Simulation summary

Formula  Symmetry  Method  Elastic shear modulus [GPa]  Young's modulus [GPa]
Rb2CO3 (rubidium carbonate)  P21/c  r2SCAN+rVV10  13  34
Ti2NbPd intermetallic  P4/mmm  r2SCAN+rVV10  54  146